With r²SCAN, we obtain for NiCo3 (Pm-3m) an interband ε2 (3 eV) of 18 and an interband ε2 (5 eV) of 4.0. Calculations on In2IrBa (Cmcm) with r²SCAN yield an interband ε2 (3 eV) of 11 and an interband ε2 (5 eV) of 5.5. With r2SCAN+rVV10, we obtain for Au3Bi4 (C2/m) an interband ε2 (0.5 eV) of 131, an interband ε2 (0.75 eV) of 85, an interband ε2 (1 eV) of 64, an interband ε2 (1.25 eV) of 48, an interband ε2 (1.5 eV) of 34 and an interband ε2 (2 eV) of 23. Calculations on Cu15PtNi4 (P4/mmm) with r²SCAN yield an interband ε2 (3 eV) of 9.4 and an interband ε2 (5 eV) of 6.7. With r²SCAN, we obtain for PtCu5Zn6 (Cmmm) an interband ε2 (3 eV) of 9.6 and an interband ε2 (5 eV) of 6.3. Calculations on ZnPt2 (I4/mmm) with r²SCAN yield an interband ε2 (0.5 eV) of 19, an interband ε2 (0.75 eV) of 29, an interband ε2 (1 eV) of 23, an interband ε2 (1.25 eV) of 21, an interband ε2 (1.5 eV) of 18 and an interband ε2 (2 eV) of 16. With r²SCAN, we obtain for Al7Ni5Sc (Imm2) an interband ε2 (0.5 eV) of 105, an interband ε2 (0.75 eV) of 69, an interband ε2 (1 eV) of 48, an interband ε2 (1.25 eV) of 33, an interband ε2 (1.5 eV) of 24 and an interband ε2 (2 eV) of 16. Calculations on LaNiAs2 (P4/nmm) with r²SCAN yield an interband ε2 (3 eV) of 7.7 and an interband ε2 (5 eV) of 6.9. With r²SCAN, we obtain for MgCa2SbN (P4/mmm) an interband ε2 (0.5 eV) of 4.1, an interband ε2 (0.75 eV) of 3.5, an interband ε2 (1 eV) of 3.1, an interband ε2 (1.25 eV) of 2.9, an interband ε2 (1.5 eV) of 2.9 and an interband ε2 (2 eV) of 3.3. With r²SCAN, we obtain for Fe2Ge3 (R-3c) an interband ε2 (3 eV) of 21 and an interband ε2 (5 eV) of 13. With r²SCAN, we obtain for Cu2Pd5Mg (I4/mmm) an interband ε2 (3 eV) of 10 and an interband ε2 (5 eV) of 5.8. Calculations on Ni5GeSb (P4/mmm) with r²SCAN yield an interband ε2 (3 eV) of 9.5 and an interband ε2 (5 eV) of 8.3. Calculations on η-Cr3Nb3C with r²SCAN yield an interband ε2 (3 eV) of 21 and an interband ε2 (5 eV) of 10. With r²SCAN, we obtain for TiTa2Al2 (P4/mbm) an interband ε2 (0.5 eV) of 29, an interband ε2 (0.75 eV) of 29, an interband ε2 (1 eV) of 24, an interband ε2 (1.25 eV) of 20, an interband ε2 (1.5 eV) of 20 and an interband ε2 (2 eV) of 16. Calculations on Ni3Fe (Pmmn) with r²SCAN yield an interband ε2 (0.5 eV) of 23, an interband ε2 (0.75 eV) of 28, an interband ε2 (1 eV) of 29, an interband ε2 (1.25 eV) of 31, an interband ε2 (1.5 eV) of 36 and an interband ε2 (2 eV) of 38. With r²SCAN, we obtain for ZnAu8Pd2 (C2/m) an interband ε2 (0.5 eV) of 45, an interband ε2 (0.75 eV) of 14, an interband ε2 (1 eV) of 8.9, an interband ε2 (1.25 eV) of 9.8, an interband ε2 (1.5 eV) of 12 and an interband ε2 (2 eV) of 12. With r²SCAN, we obtain for Sm4MgRh (F-43m) an interband ε2 (3 eV) of 12 and an interband ε2 (5 eV) of 4.1. With r²SCAN, we obtain for Ca2NiRhSn4 (Amm2) an interband ε2 (0.5 eV) of 42, an interband ε2 (0.75 eV) of 23, an interband ε2 (1 eV) of 24, an interband ε2 (1.25 eV) of 22, an interband ε2 (1.5 eV) of 17 and an interband ε2 (2 eV) of 15. With r²SCAN, we obtain for V6Mo5Si (Immm) an interband ε2 (0.5 eV) of 100, an interband ε2 (0.75 eV) of 81, an interband ε2 (1 eV) of 63, an interband ε2 (1.25 eV) of 52, an interband ε2 (1.5 eV) of 43 and an interband ε2 (2 eV) of 31. With r²SCAN, we obtain for RhMg3Y (P21/m) an interband ε2 (0.5 eV) of 90, an interband ε2 (0.75 eV) of 69, an interband ε2 (1 eV) of 47, an interband ε2 (1.25 eV) of 30, an interband ε2 (1.5 eV) of 22 and an interband ε2 (2 eV) of 15. With r²SCAN, we obtain for GaNbAu2 (P4/mmm) an interband ε2 (0.5 eV) of 71, an interband ε2 (0.75 eV) of 45, an interband ε2 (1 eV) of 31, an interband ε2 (1.25 eV) of 21, an interband ε2 (1.5 eV) of 20 and an interband ε2 (2 eV) of 22. Calculations on Ru2Zn3Sn2 (Pnma) with r²SCAN yield an interband ε2 (0.5 eV) of 15, an interband ε2 (0.75 eV) of 14, an interband ε2 (1 eV) of 9.9, an interband ε2 (1.25 eV) of 10, an interband ε2 (1.5 eV) of 13 and an interband ε2 (2 eV) of 13. Calculations on face-centered cubic actinium with r²SCAN yield an interband ε2 (0.5 eV) of 38, an interband ε2 (0.75 eV) of 59, an interband ε2 (1 eV) of 53, an interband ε2 (1.25 eV) of 43, an interband ε2 (1.5 eV) of 24 and an interband ε2 (2 eV) of 15. Calculations on In3RhCa3Ge2 (P-62m) with r²SCAN yield an interband ε2 (0.5 eV) of 8.3, an interband ε2 (0.75 eV) of 18, an interband ε2 (1 eV) of 24, an interband ε2 (1.25 eV) of 24, an interband ε2 (1.5 eV) of 23 and an interband ε2 (2 eV) of 21.